Computed values

Formula & Symmetry & Method & Volume per atom [Å^3/atom] \\
\hline
ScMgPt2 & Cmmm & DFT-r2SCAN & 16.6 \\
Zr$_{2}$IrGe & P2$_{1}$/m, no. 11 & DFT-r2SCAN & 19.2 \\
AcWO$_{4}$F & C2/m, no. 12 & DFT-r2SCAN & 20.2 \\
C$_{8}$H$_{12}$Cl$_{2}$N$_{4}$Zn & P$\bar{1}$, no. 2 & r2SCAN+rVV10 & 10.2 \\